{"compound": "the reaction BN* → B* + N* on Si-terminated NiSi2(111)", "method": "rev-vdW-DF2", "remark": "this method missed its lab check; the surface itself rearranges", "barrier height from the adsorbed reactant to the transition state [eV]": 2.24}
{"compound": "CH3 on θ = 0.25 ML O (hcp hollows, 2×2) on Ru(0001)", "system": "molecular adsorbate, areal density 0.99 nm⁻²", "method": "rev-vdW-DF2", "shortest bond from adsorbate C to surface Ru [angstrom]": 2.30}
{"compound": "scandium trialuminide", "space_group": "Pm-3m", "system": "O hopping between interstitial positions, highest saddle point along the three-dimensional migration path, O adjacent to 3 Al and 2 Sc", "method": "r2SCAN meta-GGA", "remark": "rough, from a coarse k-mesh", "relaxation volume ΔV_rel [Å³]": 8.0}
{"compound": "reaction of the OH⁻ ion with Ge(SiH3)3-H (a cluster model of SiGe) in water that breaks the Ge-H bond", "system": "3 additional explicit water molecules, 1 M etchant, direct pathway without adduct formation", "method": "LC-ωPBE-D3(BJ)/SMD//B3LYP-D4", "remark": "this method missed its lab check; the change with temperature is unreliable; ωB97M-V's barriers for Ge and SiGe are far above those from measured etch rates", "log10 k (Eyring, per bond, k in s⁻¹, 80 °C, 1 M etchant)": -7.7}
{"compound": "Si(110) surface with all other surface sites capped by H", "system": "reaction SiH3CH3(g) → SiH3* + CH3* (dissociative adsorption) at two bonded surface atoms (bare Si and bare Si), 1.25 nm² simulation cell", "method": "transition-state theory on HSE06-D3(BJ)//r2SCAN+rVV10 with a CCSD(T) cluster correction", "remark": "r2SCAN+rVV10 missed its lab check on barriers", "log10 of the rate constant in s⁻¹ from the adsorbed state at 800 °C": 5.7, "log10 of the rate constant in s⁻¹ from the adsorbed state at 1000 °C": 6.7}
{"compound": "initially bare monoclinic ZrO2(-111), after adsorbing 1.5 HF per nm²", "system": "1.33 nm² cell", "method": "HSE06//r2SCAN+rVV10", "vacuum-referenced valence-band maximum (VBM) of the slab [eV]": -7.32, "conduction band edge position of the slab vs. vacuum [eV]": -2.13}
{"compound": "a-InGaZnO4 (cooling rate 3 K/ps)", "system": "O atom (bonded to 3 Ga; 2.90 Å from the defect) at an O vacancy holding one H (charge +1; as H on metal; the missing O was bonded to 1 In, 1 Ga and 2 Zn; nearest metals Zn at 1.8 Å, In at 2.2 Å, Zn at 2.3 Å, Zn at 3.0 Å and Ga at 3.1 Å)", "method": "LAK on r2SCAN geometries", "remark": "such values missed their lab check; a learned potential made the glass", "¹⁷O NMR quadrupolar coupling parameter C_Q [MHz]": 4.79}
{"compound": "SiOCH, modeled as methylated amorphous SiO2 with 2.8 Si-CH3 and 1.4 OH per nm²", "system": "reaction O-H* + Ru(EtCp)2 → O-Ru(EtCp)* + EtCpH (Ru(EtCp)2 = bis(ethylcyclopentadienyl)ruthenium) at a full inhibitor layer of (dimethylamino)trimethylsilane (bound by SiMe3(NMe2) + H* → SiC3H9* + C2H7N; 0.7 per nm²), 1.45 nm² periodic slab model", "method": "r2SCAN+rVV10", "remark": "one patch of a glass that a learned potential made; the slab may have a lower form", "dTS(H–C), reacting atoms [angstrom]": 1.35, "dTS(Ru–O), reacting atoms [angstrom]": 2.14, "dTS(O–H), reacting atoms [angstrom]": 1.26, "shortest of 5 reacting Ru–C distances in the TS geometry [angstrom]": 2.18, "transition-state Ru···C separation, maximum of 5 reacting pairs [angstrom]": 3.02}
{"compound": "bare Cu(111) surface", "system": "reaction [C5H7O2]* + AlMe2(OiPr) → Me* + [C5H7O2]AlMe(OiPr)* (AlMe2(OiPr) = isopropoxodimethylaluminium) at a full inhibitor layer of acetylacetone (enol) (bound by Hacac → C5H7O2* + ½ H2; 2.7 per nm²), 1.48 nm² surface unit cell, gas-phase pressure of 10 Pa", "method": "transition-state theory on rev-vdW-DF2//r2SCAN+rVV10", "remark": "not checked against measurements; a product has no bond to the surface, and might desorb; from a constrained structure, not a true saddle; with estimated vibrations", "lg(k_rev/s⁻¹), T = 250 °C": 2.6}
{"compound": "gaseous Pt(PF3)4⁻", "system": "doublet, anion of: tetrakis(trifluorophosphine)platinum", "method": "ωB97X-D3(BJ)", "distance from the Pt centre to the nearest ligand P atom [angstrom]": 2.194, "largest Pt–P separation between centre and ligand [angstrom]": 2.382, "smallest angle between two Pt–P bonds at the same Pt atom [degrees]": 104, "largest angle subtended at Pt by two P atoms [degrees]": 113}
{"compound": "NiZrSb", "space_group": "Pnma", "system": "geometry optimized at the r²SCAN level, axis convention b < a < c", "method": "r2SCAN + SOC + Boltzmann transport with a constant relaxation time", "remark": "the same calculation in r2SCAN missed its lab check on Hall coefficients for a constant mean free path", "ordinary low-field Hall coefficient RH for B ∥ a at 295 K (negative for electrons) [×10⁻¹⁰ m³/C]": 6.56, "weak-field ordinary Hall coefficient at 295 K with the magnetic field along the b axis [×10⁻¹⁰ m³/C]": 2.87, "normal Hall coefficient at 295 K in a weak magnetic field parallel to c (negative for n-type conduction) [×10⁻¹⁰ m³/C]": 3.71, "ordinary Hall effect (OHE) coefficient averaged over orientations at 295 K (weak field, negative for electrons) [×10⁻¹⁰ m³/C]": 4.38}
{"compound": "ytterbium-doped tetragonal HfO2 (space group P42/nmc) with Yb on 12.5% of its cation sites and compensating vacancies on 3.12% of its O sites", "system": "no applied stress, one SQS realization with cell contents Hf28Yb4O62", "method": "HSE06 hybrid DFT", "remark": "not checked against measurements; the tetragonal cell is distorted, and is tetragonal only on average; the cell is held, and may deform if free; nearer to cubic than to tetragonal", "mean electronic dielectric constant": 4.35}
{"compound": "gas-phase reaction CH3C(CH3)NC(CH3)O → CH3C(CH3)NCO + CH3", "method": "optB88-vdW//PBE0-D3(BJ)", "ΔH_rxn at 298 K [kJ mol⁻¹]": 282.5}
{"compound": "B-tantalum(V) oxide", "space_group": "C2/c", "system": "Ar_i, chemical potentials referenced to the elemental phases", "method": "r2SCAN with HSE06 band edges", "remark": "a lower state may be missing; not checked against measurements", "defect formation energy with EF halfway between the VBM and CBM [eV]": 4.93, "preferred defect charge q with the electron chemical potential at mid-gap [e]": 0.00}
{"compound": "pair of neutral H and W atoms in vacuum", "system": "lowest state identified, atoms colliding head-on, vs. initial relative kinetic energy", "method": "scalar-relativistic CCSD(T)", "remark": "not checked against measurements", "apsis of the collision at 300 eV [angstrom]": 0.368, "apsis of the collision at 1000 eV [angstrom]": 0.2221, "apsis of the collision at 3000 eV [angstrom]": 0.1287}
{"compound": "fluorinated α-Al2O3(0001) with 10.2×10¹⁴ F/cm²", "system": "reaction AlCl2* + F* → Al vacancy + AlFCl2(g) at a top Al atom (originally bonded to 3 F and 3 O), restructured surface, 1.37 nm² supercell", "method": "RPBE//r2SCAN+rVV10", "remark": "not checked against measurements; a state may be metastable; the starting site has a lower form; the surface has many rebuilt forms, and lower ones may exist", "energy cost of releasing the etch product from the surface into the gas phase [eV]": 2.62}
{"compound": "gas-phase dissociation Nb(NtBu)Br → NbBr + NtBu", "method": "PBE0-D3(BJ)//ωB97X-D3(BJ)", "remark": "not checked against measurements", "bond dissociation energy D_0 [eV]": 5.27}
{"compound": "a-InGaO (In:Ga = 1:1)", "system": "In atom (bonded to 5 O; 3.76 Å from the defect) at an O vacancy (charge 0; the missing O was bonded to 1 In and 2 Ga; nearest metals Ga at 1.4 Å, Ga at 1.6 Å, In at 2.6 Å, In at 3.8 Å and In at 3.9 Å)", "method": "LAK on r2SCAN geometries", "remark": "such values missed their lab check, which had only other elements; a learned potential made the glass; the sign means little, as η is near 1", "¹¹⁵In quadrupole coupling C_Q (eQV_zz/h) [MHz]": 166}
{"compound": "α-PbO2-type TiO2 with 1 Be for Ti and 1 O vacancy in 16 formula units", "system": "lowest arrangement found, stress-free", "method": "HSE06 on r2SCAN+rVV10 geometries", "remark": "the same calculation in r2SCAN+rVV10 missed its lab check; the rutile cell is partly reconstructed; the rutile cell can't hold a distortion that may lower it; the α-PbO2-type cell is partly reconstructed; these methods wrongly put other TiO2 phases below rutile; the α-PbO2-type cell's phonons weren't tested", "total energy with respect to the rutile phase [meV per formula unit]": 31.7}
{"compound": "bare InP(110)", "system": "etch step NF3(g) → F (on 1 In) + NF2 (on 1 P) (NF3 breaking its N-F bond), 1.47 nm² cell", "method": "HSE06-D3(BJ)//r2SCAN+rVV10", "remark": "not checked against measurements", "ΔE_ads before reaction (negative if bound) [eV]": -0.22, "ΔE_rxn (separated reactants → product) [eV]": -2.00}
{"compound": "decomposition of adsorbed CHCCH to adsorbed CHC and adsorbed CH on Ni/Si-terminated NiSi(111)", "method": "harmonic transition-state theory on RPBE//rev-vdW-DF2", "remark": "the barrier may be too low, as DFT didn't follow the whole path", "log10 kf(200 °C) in s⁻¹": -7.8, "log10 kf(300 °C) in s⁻¹": -4.1, "log10 kf(400 °C) in s⁻¹": -1.5, "log10 of the reverse rate constant in s⁻¹ at 300 °C, per site at unit coverages": 1.1}
{"compound": "amorphous gallium zinc oxide with Ga:Zn = 1:2", "method": "HSE06 hybrid DFT", "remark": "a learned potential made the glass; not checked against measurements", "mean conduction-band effective mass [m_e]": 0.294}
{"compound": "Mo atom dissolved interstitially in amorphous Si2N2O", "system": "charge state +1, EF at midgap, averaged over the lowest-energy site of each cell", "method": "r2SCAN+rVV10 on r2SCAN geometries", "remark": "not checked against measurements; a learned potential made the glass; the guest binds to a flaw of the glass in some cells; the glass settled further in some cells", "formation energy in the Mo-rich limit (bulk Mo reference) [eV]": 2.93, "solution energy relative to a free Mo atom [eV]": -3.06}
{"compound": "Si36O75H6 model of amorphous SiO2 with a 1:6 OH-to-Si ratio", "system": "one H2 molecule, min.-energy site, 1 cell, d(center–nearest atom) = 2.94 Å in pristine glass, min. contact d(H···O) = 2.71 Å", "method": "rev-vdW-DF2 on r2SCAN+rVV10 geometries", "remark": "not checked against measurements; the glass is a bond-switching model", "ΔE_sol (free gas → dissolved state, negative if exothermic) [eV]": -0.12}